Computed values

MnBPO4(OH)2 (P3221) by HSE06 → calculated least direct gap 6.02 eV
Ga2HfCl6 (P-31m) by HSE06 → calculated least direct gap 3.82 eV, calculated band gap with spin-orbit coupling 3.75 eV, calculated least direct gap with spin-orbit coupling 3.75 eV
K2WF6 (P42/mnm) by HSE06 → calculated least direct gap 2.19 eV
monoclinic TlEu(CO$_3$)$_2$ (C2/c, monoclinic) by r2SCAN → calculated least direct gap 0.30 eV, calculated band gap with spin-orbit coupling 0.20 eV
orthorhombic RaPb$_2$S$_3$ (Immm, orthorhombic) by HSE06 → calculated least direct gap 2.26 eV, calculated band gap with spin-orbit coupling 1.46 eV, calculated least direct gap with spin-orbit coupling 1.53 eV
CeTiO3Br (C2/m) by HSE06 → calculated least direct gap 2.62 eV
orthorhombic C$_2$H$_8$N$_2$S$_2$Zn$_2$ (Pbca, orthorhombic) by HSE06 → calculated least direct gap 4.50 eV, calculated band gap with spin-orbit coupling 4.49 eV
triclinic CsTlSb (P$\bar{1}$, triclinic) by HSE06 → calculated least direct gap 0.15 eV, calculated band gap with spin-orbit coupling 0.21 eV, calculated least direct gap with spin-orbit coupling 0.21 eV
orthorhombic Ba$_2$CrN$_3$ (Cmce, orthorhombic) by HSE06 → calculated least direct gap 1.13 eV
monoclinic Rb$_2$ZrCl$_4$F$_2$ (C2/m, monoclinic) by HSE06 → calculated least direct gap 5.14 eV, calculated band gap with spin-orbit coupling 5.09 eV
trigonal Y$_2$O$_2$(CN$_2$) (yttrium oxycyanamide) (P$\bar{3}$m1, trigonal) by HSE06 → calculated least direct gap 5.20 eV, calculated band gap with spin-orbit coupling 5.20 eV
K2Li(NH2)3 (P42/m) by HSE06 → calculated least direct gap 3.71 eV, calculated band gap with spin-orbit coupling 3.62 eV
cubic AgGaCr$_4$S$_8$ (F$\bar{4}$3m, cubic) by HSE06 → calculated least direct gap 1.81 eV
tetragonal BaCrO$_4$ (barium chromate) (I4$_1$/a, tetragonal) by HSE06 → calculated least direct gap 4.13 eV, calculated band gap with spin-orbit coupling 4.07 eV [lab value: BaCrO4 (Pnma): band gap 2.63 eV, band gap 2.6 eV]
monoclinic Ba$_2$Mg$_2$MnF$_{10}$ (C2/m, monoclinic) by HSE06 → calculated least direct gap 5.80 eV
triclinic MgCrP$_2$O$_7$ (P$\bar{1}$, triclinic) by HSE06 → calculated least direct gap 4.31 eV
monoclinic CsS$_2$AtO$_8$ (C2/m, monoclinic) by HSE06 → calculated least direct gap 4.13 eV, calculated band gap with spin-orbit coupling 4.04 eV, calculated least direct gap with spin-orbit coupling 4.24 eV
Sc4SeS5 (C2/m) by GW (G₀W₀@r2SCAN) → calculated least direct gap 1.51 eV, quasiparticle weight at valence top 0.74, quasiparticle weight at conduction bottom 0.75, calculated band gap with spin-orbit coupling 1.48 eV, calculated least direct gap with spin-orbit coupling 1.48 eV
orthorhombic Rb$_2$KNaO$_2$ (Ibam, orthorhombic) by HSE06 → calculated least direct gap 3.21 eV, calculated band gap with spin-orbit coupling 3.21 eV
orthorhombic Tl$_3$TiF$_6$ (Immm, orthorhombic) by r2SCAN+U → calculated least direct gap 1.21 eV, calculated band gap with spin-orbit coupling 1.01 eV
monoclinic NbO$_2$ (niobium dioxide) (P2$_1$/c, monoclinic) by GW (G₀W₀@r2SCAN) → calculated least direct gap 1.24 eV, quasiparticle weight at valence top 0.69, quasiparticle weight at conduction bottom 0.73, calculated band gap with spin-orbit coupling 0.88 eV, calculated least direct gap with spin-orbit coupling 1.24 eV [lab value: NbO2 (I41/a): band gap 0.88 eV]
Sr3NbN3 (P63/m) by HSE06 → calculated least direct gap 1.50 eV, calculated band gap with spin-orbit coupling 1.42 eV
CaCrAs2O7 (P21/c) by HSE06 → calculated least direct gap 2.73 eV
triclinic C$_{16}$H$_{36}$N$_4$NiO$_4$P$_2$S$_4$ (P$\bar{1}$, triclinic) by HSE06 → calculated least direct gap 3.41 eV, calculated band gap with spin-orbit coupling 3.37 eV